initially bare rutile GeO2(110), after replacing 2.8 O per nm² by 2 F each, 1.07 nm² cell by r2SCAN+rVV10 (remark: from a provisional projection; sensitive to the slab's thickness) → mean F-Ge ICOHP for added F bonded to 2 Ge -4.49 eV, mean fluorine–germanium bond order (ICOBI) for added fluorine bound to 2 Ge 0.37